Computed values

Q: What does r2SCAN give for AuBe (space group P2$_{1}$3, no. 198)?
A: The calculated density is 13.29 g/cm^3, the decomposition energy ΔE$_{d}$ (compound minus competing phases) is -10 meV per atom, the cohesive energy is 3.74 eV per atom and the D(E$_{F}$) is 0.27 per eV per atom.

Q: What does r2SCAN give for ZnGeP$_{2}$ (space group Pna2$_{1}$, no. 33)?
A: The calculated density is 4.17 g/cm^3 and the cohesive energy is 3.31 eV per atom.
As measured, ZnGeP2 (chalcopyrite, I-42d) has a density of 4.17 g/cm³.